Computed values

When S4N2 (P42nm) is calculated with HSE06 hybrid DFT, the least vertical distance from the electrons' band to the next, near its edge, in HSE06, up to 5 eV is 0.35 eV and the mean mass of the heavier carrier in HSE06 is 11.9 mₑ. When LaCdAsO (P4/nmm) (carriers: electrons) is calculated with HSE06 hybrid DFT, the least vertical distance from the electrons' band to the next, near its edge, in HSE06, up to 5 eV is 0.06 eV.